compound  symmetry  system  method  remark  result
TiSb2  I4/mcm  (101) surface, 10.8 Å film  DFT-PBE  -  computed band gap 0.00 eV
GaAlS$_{3}$  No. 148  -  PBEsol+D3(BJ)  -  volume 17.4 Å³ per atom
Ge2SSe  P21/m  sheet, 1 layer  WC  doubtful  hole mass (harmonic mean over directions) 0.296 m_e
rhombohedral GeTe  -  Sb$_{Te}$ center, 1 in every 16 substituted  DFT (LDA)  -  substitution energy 0.63 eV